First-principles data

| Compound | Space group | Case | Theory | Computed Eg (direct) [eV] |
|---|---|---|---|---|
| Mg3NF3 | Pm-3m | biaxially strained by -1.2% in the (111) plane | GW (G0W0 from PBE) | 6.618 |